Simulation summary

Within r²SCAN, a (101) slab of As3Cd2Ge2P (C2) (remark: on (101), C next to Ge, H to Ge and P) is found to have a barrier to splitting adsorbed CH4 in r2SCAN of 1.72 eV, a barrier to splitting gaseous CH4 in r2SCAN of 1.628 eV and a transition-state energy for splitting CH4 in r2SCAN of 1.63 eV.
Within a search for hops corrected in HSE06 (with a learned potential, which alone relaxed some or all structures), ZnMoO4 (P2/c) (remark: here with no correction for the supercell's size) is found to have a migration barrier for interstitial Cu along the easiest path, by HSE06 of 0.218 eV.
Within r2SCAN+U, CoCu2O4 (Fd-3m) is found to have a shear modulus of 66 GPa and a Young's modulus of 177 GPa.
Within r2SCAN+rVV10, a (310) slab of columbite cadmium metatantalate is found to have a surface energy of 1.30 J/m2.
Within r²SCAN, B4MoSc (Immm) is found to have a density of 5.59 g/cm³, an energy above competing phases of 35 meV/atom, a cohesive energy of 6.48 eV/atom and a states at Fermi level of 0.31 per eV per atom.
Within HSE06+D3, wurtzite cadmium selenide is found to have an energy of formation of -0.69 eV/atom. Experiment gives it a formation enthalpy of -34.6 kcal/mol (wurtzite, 298 K).
Within RPBE, a (110) slab of B2 nickel monoaluminide (Pm-3m) (slab: large) is found to have an adsorption energy of C by RPBE of 2.54 eV, an adsorption energy of O by RPBE of -0.38 eV and an adsorption energy of C less that of O by RPBE of 2.92 eV.
Within r²SCAN, Br5CoLa4 (C2/m) is found to have an energy of formation of -1.63 eV/atom.
Within r2SCAN+U, CdFe2O(PO4)2 (Pnma) is found to have an energy of formation of -2.12 eV/atom.
Within r²SCAN, karrooite (magnesium dititanate) (Cmcm) is found to have a depth of the self-trapped electron's level of 0.90 eV, an electron self-trapping energy of 0.24 eV and a depth of the level of an electron self-trapped on Ti of 0.90 eV.
A (111) slab of MnPt2Sc (Pmmm) was studied in r²SCAN, where its work function equals 3.80 eV.
Within r²SCAN, Fe2Co5Si (Pbam) is found to have a bulk modulus of 200 GPa.